wurtzite ZnO in P6_3mc, #186, rhodium substitutional on zinc (Rh_Zn), charge 0, spin 3/2, about C3v symmetry, nucleus: Zn with 4 O at 1.96 to 1.98 Å, 3.24 Å from the atom with the most spin, mean of 3 alike
functional: r²SCAN on HSE06 geometries
remark: the isotropic part lacks core polarization
isotropic ⁶⁷Zn hyperfine coupling a: -1.08 MHz
axial ⁶⁷Zn hyperfine coupling b (A∥ = a + 2b): -0.15 MHz